Simulation summary

monoclinic hafnium(IV) oxide (space group P21/c, #14), As atom occupying a Hf lattice site (As_Hf), total magnetic moment 1 μB for q = -2 and 0 μB for q = -3 | DD-r2SCAN (remark: one charge is never the lowest (negative U); the same atoms are lower as another defect; such values missed their lab check) | vertical excitation energy from the defect level to the CBM, initial charge state -3 2.21 eV
InGaZnO4 (space group P2/m), Rh on Ga's site, with its cations ordered, net spin 2 μB at charge 0 and 1 μB at charge -1 | r2SCAN (remark: one charge would lose its carrier to a band; such energies were too low in their lab check) | vertical excitation energy from the defect level to the CBM, initial charge state -1 0.57 eV | photon energy of vertical emission on hole capture at charge -1, if radiative 1.22 eV
baddeleyite (zirconium(IV) oxide), S atom occupying an O lattice site (S_O), O sublattice position coordinated by 3 Zr atoms, mean separation 2.09 Å, total spin magnetization 0 μB (charge state +6), 1 μB (charge state +5), metastable state of the +6 defect | HISS (remark: it has rearranged away from the named sites; one charge is never the lowest (negative U); an unsure charge correction; the host also self-traps holes; such values missed their lab check) | vertical photoionization energy for hole emission from charge state +6 5.17 eV
β-trisilicon tetranitride (space group P63/m, #176), O interstitial paired with the H interstitial (O_i–H_i), net spin moment: 1 μB for charge -2, 0 μB for charge -3, metastable defect configuration for charge -3 | HSE06 (remark: one charge is never the lowest (negative U); the pair isn't bound at some charges; such energies were too low in their lab check) | vertical excitation energy from the defect level to the CBM, initial charge state -3 2.10 eV | photon energy of vertical emission on hole capture at charge -3, if radiative 3.67 eV
alpha-gallium mononitride, Ru atom occupying a Ga lattice site (Ru_Ga), net spin moment: 3 μB for charge 0, 4 μB for charge -1, metastable defect configuration for charge 0 | HSE06 (remark: a lower electronic state was found; the spin is unsure; such energies were too low in their lab check) | vertical excitation energy from the defect level to the CBM, initial charge state -1 1.43 eV | photon energy of vertical emission on hole capture at charge -1, if radiative 1.78 eV
alpha-Al2O3 (space group R-3c), interstitial C, net spin 0 μB at charge +4 and 1 μB at charge +3, in a metastable form at charge +3 | HISS (remark: the same atoms are lower as another defect; an unsure charge correction; such values missed their lab check) | vertical excitation energy from the defect level to the CBM, initial charge state +3 4.93 eV | photon energy of vertical emission on hole capture at charge +3, if radiative 4.51 eV
wurtzite zinc monoxide (space group P63mc, #186), Pd atom occupying a Zn lattice site (Pd_Zn), total magnetic moment 2 μB for q = 0 and 1 μB for q = -1 | HSE06 (remark: such energies were too low in their lab check) | vertical excitation energy from the defect level to the CBM, initial charge state -1 1.22 eV | photon energy of vertical emission on hole capture at charge -1, if radiative 1.32 eV
quartz (silicon(IV) oxide) (space group P3221, #154), Hg atom occupying a Si lattice site (Hg_Si), net spin moment: 0 μB for charge 0, 1 μB for charge -1, metastable defect configuration for charge -1 | HISS (remark: a lower electronic state was found; such values missed their lab check) | vertical excitation energy from the defect level to the CBM, initial charge state -1 7.48 eV | photon energy of vertical emission on hole capture at charge -1, if radiative 1.49 eV
diamond cubic Si (space group Fd-3m), S on Si's site next to interstitial Cl, net spin 0 μB at charge +1 and 1 μB at charge 0 | HSE06 (remark: it has rearranged away from the named sites; such energies were too low in their lab check) | vertical excitation energy from the defect level to the CBM, initial charge state 0 0.61 eV | photon energy of vertical emission on hole capture at charge 0, if radiative 0.53 eV